Calculated properties

| Crystal | Symmetry | Case | Functional | Result |
|---|---|---|---|---|
| HfZr3STe7 | P3m1 | at 3 GPa | r2SCAN+D3(BJ) | electronic density of states near the Fermi level (within about 0.4 eV) 0.279 states/eV per atom |
| TiNb3Co7Cu | R3m | -4.5% uniaxial strain along [11-20], other dimensions held | DFT-r2SCAN | electronic density of states near the Fermi level (within about 0.4 eV) 1.272 states/eV per atom; uniaxial normal stress (compression negative) -21.36 GPa |